1. the gas-phase reaction GaCl2(NHEt) → GaCl2 + NHEt: a collision-limit estimate on PBE0-D3(BJ) (remark: not checked against measurements) log10 of the upper limit to the high-pressure-limit rate constant (s⁻¹) at 200 °C -16.2, log10 of the upper limit to the high-pressure-limit rate constant (s⁻¹) at 300 °C -10.0, log10 of the upper limit to the high-pressure-limit rate constant (s⁻¹) at 400 °C -5.7
2. amorphous InGaZnO$_4$, Ga atom (neighbours O at 1.83, 1.87, 1.88 and 1.92 Å; nearest metal Zn at 2.89 Å; 2.22 Å from the defect) at an O vacancy (charge +2; the missing O was bonded to 2 In and 2 Ga; nearest metals Ga at 2.2 Å, In at 2.3 Å, Ga at 2.3 Å, In at 2.7 Å and Zn at 3.0 Å): LAK on r2SCAN geometries (remark: such values missed their lab check; a learned potential made the glass; includes a lasting rearrangement of the glass) C_Q(⁷¹Ga) 56.5 MHz, EFG asymmetry parameter η 0.13
3. diamond cubic Si (Fd-3m, #227), As–C complex (AsSi–CSi), charge -1, atom: Si with 1 C at 1.87 Å and 3 Si at 2.34 to 2.42 Å, 1.9 Å from the defect: HSE06 ΔSCF on r2SCAN geometries (remark: such values missed their lab check; one k-point can split like atoms by about 0.3 eV; the frozen core may make Si's shifts 10 to 20% too large) Si 2p XPS chemical shift relative to the defect-free host -0.03 eV
4. the reaction SiI2N(CH3)2* → N(CH3)2* + SiI2* on Si-terminated tetragonal WSi2(112): rev-vdW-DF2 (remark: this method missed its lab check) activation energy (E$_a$) relative to the adsorbed reactant state 0.17 eV
5. SnF$_4$(001) surface, ligand transfer F* + BCl3 → Cl* + BFCl2, which hands Cl to a top Sn atom (originally bonded to 6 F), 1.65 nm² cell: HSE06-D3(BJ)//r2SCAN+rVV10 (remark: r2SCAN+rVV10 missed its lab check on barriers) activation barrier relative to the adsorbed state 0.59 eV, transition-state energy relative to the separated reactants 0.32 eV, transition-state energy relative to the adsorbed products 1.56 eV, largest cumulative energy rise from any state to a later one on the reaction and desorption pathway 0.59 eV
6. β-Ga$_2$O$_3$ (C2/m, #12), Mo atom occupying a Ga lattice site (MoGa), in its lowest form at each charge: DD-r2SCAN (remark: the supercell may bias an open shell's anisotropy; not checked against measurements) biaxial strain coefficient of the formation energy ((001) plane, tensile strain positive) in charge state +2, Fermi energy at the valence-band maximum -50 meV/%, formation energy change per unit tensile strain under [100] uniaxial stress, q = +2, E$_F$ at the valence band maximum 21 meV/%
7. tin cluster containing 4 atoms on alpha-cristobalite SiO$_2$(101), single silanol density 4.9 per nm², unreacted with the surface: HSE06+D3(BJ)//r2SCAN+rVV10 (remark: the same calculation in r2SCAN+rVV10 missed its lab check) energy of the heaped or upright form less the flat-lying form 0.14 eV
8. the aqueous cleavage of the Si-O bond of Si(OSiH3)2(OH)-OSiH3 (a cluster model of SiO2) by water, 3 further explicit waters, in pure water, associative path: DLPNO-CCSD(T)/CBS//B3LYP-D4 plus ωB97M-V/SMD solvation (remark: this method missed its lab check) relative Gibbs energy of the pre-reactive complex (25 °C, separated reactants as zero) 22.3 kJ/mol, first transition-state free energy referenced to the reactants at infinite separation (silicon–oxygen bond formation, 25 °C) 59.8 kJ/mol, relative Gibbs energy of intermediate 1 (adduct, 25 °C, separated reactants = 0) 59.9 kJ/mol, free energy of intermediate 2 (an adduct) with respect to the isolated reactants at 25 °C 94.1 kJ/mol, ΔG(separated reactants → adduct IM3) at 25 °C 78.2 kJ/mol, ΔG$_{TS4}$ relative to the sum of the isolated reactants (Si-O scission, T = 25 °C) 82.0 kJ/mol